DFT results

Mo(N(CH3)2)4 adsorbed on Mo(110) by detailed balance with unit sticking on r2SCAN+rVV10//rev-vdW-DF2 (remark: the same calculation in rev-vdW-DF2 missed its lab check on binding energies; some starts fell apart, so it may be short-lived) -> log10(kd/s⁻¹) for desorption at 200 °C -24.6, log10(kd/s⁻¹) for desorption at 300 °C -16.5, log10(kd/s⁻¹) for desorption at 400 °C -10.9
InGaZnO4 in P2/m, vacancy of O next to a vacancy of O, with its cations ordered, on the O site with 1 Ga + 3 In neighbours at a mean 2.15 Å and the O site with 1 Ga + 3 In neighbours at a mean 2.15 Å, net spin 1 μB at charge +3 and 0 μB at charge +2 by HSE (remark: one charge is never the lowest (negative U); such values missed their lab check) -> Franck–Condon relaxation energy in charge state +3 after a vertical transition from charge state +2 1.02 eV, Huang–Rhys factor on the q = +3 potential energy surface, starting from the q = +2 structure 52, effective phonon energy ħΩ in charge state +3, along the +3/+2 configuration coordinate 16 meV, Franck–Condon relaxation energy in charge state +2 after a vertical transition from charge state +3 0.90 eV, Huang–Rhys factor on the q = +2 potential energy surface, starting from the q = +3 structure 42, effective phonon energy ħΩ in charge state +2, along the +3/+2 configuration coordinate 17 meV
Zn-Si co-doped wurtzite GaN with 16.7% Zn and 16.7% Si on the cation sites, (0001) film, biaxial strain ε = -2%, one Ga32Zn8Si8N48 quasirandom cell, no domain walls by r2SCAN+rVV10 (remark: not checked against measurements) -> second-order elastic constant C11 392 GPa, second-order elastic constant C12 166 GPa, second-order elastic constant C13 111 GPa, second-order elastic constant C33 438 GPa, second-order elastic constant C44 91 GPa
V3CAs in Cmcm, No. 63, r2SCAN-relaxed structure, a < c < b by r2SCAN + SOC + Boltzmann transport with a constant relaxation time (remark: the same calculation in r2SCAN missed its lab check on Hall coefficients for a constant mean free path) -> ordinary RH at 295 K (H ∥ a, low-field limit, negative if electron-like) -2.52 ×10⁻¹⁰ m³/C, ordinary Hall coefficient R0 at 295 K in a weak field parallel to b (negative for electron-like carriers) -0.504 ×10⁻¹⁰ m³/C, normal Hall coefficient at 295 K in a weak magnetic field parallel to c (negative for n-type conduction) -3.08 ×10⁻¹⁰ m³/C, ordinary Hall coefficient R0 in the weak-field limit at 295 K, averaged over directions (negative for electron-like carriers) -2.04 ×10⁻¹⁰ m³/C
amorphous HfO2 with 6.7 OH per nm², reaction O-H* + HfCp(NMe2)3 → O-Hf(C5H5)(NMe2)2* + HNMe2 (HfCp(NMe2)3 = (cyclopentadienyl)tris(dimethylamido)hafnium), 1.19 nm² cell by ωB97M-V//r2SCAN+rVV10 (remark: r2SCAN+rVV10 missed its lab check on barriers; a lower path may exist; one patch of a glass that a learned potential made) -> saddle-point energy relative to the isolated reactants -1.81 eV
wurtzite-type CoO(0001) surface with a bridging OH coverage of 5.7 nm⁻² (model of the native oxide of Co), reaction HfCl4 → HfCl3* + Cl* at a full inhibitor layer of butanethiol (bound by BuSH + OH* → C4H9S* + H2O; 5.7 per nm²), less one molecule per cell,, lateral cell area 1.40 nm², under 10 Pa of gas by transition-state theory on r2SCAN+rVV10 (remark: not checked against measurements; from a constrained structure, not a true saddle; the top may be a constrained point on the way into the layer; with estimated vibrations) -> log10 of the forward prefactor in s⁻¹ at 250 °C, with the adsorbed state as the initial state 12.3, log10(k/s⁻¹) from the adsorbed state at 250 °C -2.4
h-BN, Si_B, expt. lattice, Q = +1 by r²SCAN (remark: such values missed their lab check, which had only other elements) -> average initial-state B 1s core-level shift (CLS, binding-energy scale) from pristine bulk for 6 atoms in the shell 2.7 Å from the defect center, lower in value of the shell's 2 environments 0.96 eV, initial-state ΔEB(B 1s) w.r.t. perfect crystal (one atom at r = 2.7 Å from defect center, higher-valued of 2 site types at this r) 1.72 eV, mean initial-state B 1s binding energy shift of 2 atoms at 2.8 Å from the defect centre, relative to the pristine crystal 1.71 eV
N on O's site in amorphous In-Ga-Zn oxide (In:Ga:Zn = 4:2:3), mean over sites by HSE (remark: a learned potential made the glass; not checked against measurements, and a related check on crystals missed; a single hole may be bound too weakly) -> effective two-electron correlation energy (U_eff) 0.02 eV
gas-phase dissociation Hf(OMe)4(NCMe) → Hf(OMe)3(NCMe) + OCH3, NCMe: acetonitrile by B2GP-PLYP-D3(BJ)//ωB97X-D3(BJ) (remark: not checked against measurements) -> D_0 4.38 eV
gas-phase DI channel e⁻ + BF(OH2) → 2e⁻ + B(OH2)⁺ + F by B2GP-PLYP-D3(BJ)//ωB97X-D3(BJ) (remark: not checked against measurements; the neutral has a lower form) -> thermodynamic energy threshold E_thr at 0 K 13.85 eV
a-SiO2 (4.1 OH/nm²), bis(acetylacetonato)dicarbonylruthenium adsorbed on a full inhibitor layer of bis(dimethylamino)dimethylsilane (bound by SiMe2(NMe2)2 + H* → SiC4H12N* + C2H7N; 2.1 per nm²), lateral cell area: 1.45 nm² by transition-state theory on ωB97M-V//r2SCAN+rVV10 (remark: not checked against measurements; one patch of a glass that a learned potential made; the slab has a lower form; with estimated vibrations) -> activation energy of non-dissociative desorption at 250 °C (Arrhenius) 0.76 eV, decadic logarithm of the molecular desorption rate constant in s⁻¹ at 150 °C 9.7, decadic logarithm of the molecular desorption rate constant in s⁻¹ at 250 °C 11.4, decadic logarithm of the molecular desorption rate constant in s⁻¹ at 350 °C 12.6
amorphous MoO3 with 4.1 OH per nm² (a model of molybdenum's native oxide), reaction O-H* + Ru(C6H6)(chd) → O-Ru(chd)(C6H6·H)* (Ru(C6H6)(chd) = (benzene)(1,3-cyclohexadiene)ruthenium), 1.46 nm² cell, gas at 10 Pa by transition-state theory on rev-vdW-DF2//r2SCAN+rVV10 (remark: this method missed its lab check on sticking probabilities; a lower path may exist; from a constrained structure, not a true saddle; its electronic state is in doubt; one patch of a glass that a learned potential made; the product can fall back, so it assumes a further step that takes 1 s; with estimated vibrations) -> log10 of the net rate per site in s⁻¹ at 150 °C, ignoring competing reactions -12.2, log10 of the net rate per site in s⁻¹ at 250 °C, ignoring competing reactions -9.3, log10 of the net rate per site in s⁻¹ at 350 °C, ignoring competing reactions -8.3, log10 of the net rate per site in s⁻¹ at 450 °C, ignoring competing reactions -8.9
Si3N4 on Si(001), Si atom (bonded to 4 N at 1.70 to 1.78 Å; 3.1 Å from the defect's centre; 1.6 Å into the amorphous Si3N4 from the interface) at interstitial H (charge +1; 1.5 Å into the amorphous Si3N4 from the interface) in a stack by PBEsol ΔSCF on HSE06 geometries (remark: atoms' shifts narrowly missed their lab check; one small model of the interface; the frozen core made Si's shifts 12% too large in test molecules) -> change in the same atom's Si 2p binding energy on introducing the defect 0.35 eV, contribution of initial-state effects to the silicon 2p XPS shift compared with the same atom without the defect 0.36 eV, screening part of the defect-induced Si 2p core-level shift (same atom, with vs. without the defect) -0.01 eV
gas-phase dissociation ZnMe(CH2SiMe3)⁺ → ZnMe⁺ + CH2SiMe3 by ωB97M-V//ωB97X-D3(BJ) (remark: not checked against measurements) -> ΔE of dissociation at 0 K 2.03 eV
CH3I* → CH3* + I* on Al/Rh-terminated RhAl(110) by rev-vdW-DF2 (remark: this method missed its lab check) -> Ea from the adsorbed reactant 0.69 eV, transition-state energy relative to the gas-phase reactant -0.23 eV
gaseous NiCpH, name: (cyclopentadienyl)hydridonickel by PBE0-D3(BJ)//ωB97X-D3(BJ) (remark: not checked against measurements) -> ionization energy without geometry relaxation 8.41 eV, adiabatic ionisation potential (AIP) for forming the rearranged cation 7.03 eV, VDE (anion) 1.44 eV